Calculated properties

crystal; space group; system; theory; remark; substitution energy [eV]
cubic Ba3Ta4O12; Im-3m; substitutional Nb on the Ta site (Nb_Ta), 1/8 substitution; r2SCAN+SOC; doubtful: it includes the strain energy of another functional's geometry; 0.34